- a single Al adatom at a B step (with a triangular microfacet) of Mg(0001): RPBE (remark: the adatom is metastable, as it's lower once it enters or rearranges the surface) energy at the step's foot relative to the terrace -0.871 eV
- a single Ir adatom at a B step (with a triangular microfacet) of fcc Co(111): RPBE (remark: the adatom is metastable, as it's lower once it enters or rearranges the surface) energy at the step's foot relative to the terrace -0.709 eV
- single Ta adatom at an A step (with a square microfacet) of Re(0001): PBEsol energy at the step's foot relative to the terrace -1.301 eV
- single Zr adatom at an A step (with a square microfacet) of Cu(111): RPBE (remark: the adatom is metastable, as it's lower once it enters or rearranges the surface) energy at the step's foot relative to the terrace -0.974 eV